MACE-MPA-0 (machine-learned potential) gives a neutral Ca vacancy in rhombohedral Nb₃TaCa₃N₈ (R3̄m, no. 166) (30-atom cell, chemical potentials of the pure elements) an E_f of 2.7 eV.
LDA predicts that monoclinic CaH₂PbO₂Br₂ (010) (Cm, no. 8) (thickness t = 9.7 Å) (remark: doubtful: it includes the strain energy of another functional's geometry) has a surface energy σ of 0.6 J m-2.
r²SCAN+rVV10 predicts that a neutral native O interstitial in monoclinic ThK₄O₄ (C2/m, no. 12) (27-atom cell, chemical potentials of the pure elements) has an E_f of -0.3 eV.
PBEsol gives a thin (100)-oriented layer of AuNiPdTi (approximately 8 Å thick, with Cu on the outermost Au sites) a net spin moment of 0.1 μB per atom.